Computed values

(100)-oriented Al2In3As4Sb surface (Imm2), film 8.5 angstroms in thickness by PET-OMAD-S (machine-learned potential) => surface energy per unit area 0.6 J/m²